Compound, Space group, Method, Result
intermetallic Mg5IrPt4, P4/mmm, r2SCAN, minimum Mg–Ir interatomic distance 2.67 Å; minimum Mg–Pt interatomic distance 2.70 Å
Ti8In2Sb (titanium indium antimonide), C2/m, r2SCAN, dNN(Ti–Ti) 2.81 Å; minimum Ti–Sb interatomic distance 2.85 Å; minimum Ti–In interatomic distance 2.88 Å